Calculations on Cu<sub>2</sub>TaO<sub>4</sub> (Cc) with r2SCAN yield a total magnetic moment per atom of 0.04 μB/atom.

With r2SCAN, we obtain for InTi3S6 (P-31m) a total magnetic moment per atom of 0.00 μB/atom.

Calculations on ScFeIr<sub>2</sub> (Fm-3m) with r2SCAN yield a total magnetic moment per atom of 1.18 μB/atom.

Calculations on Ag3ScZrTe5 (P21/m) with r2SCAN+rVV10 yield a total magnetic moment per atom of 0.00 μB/atom.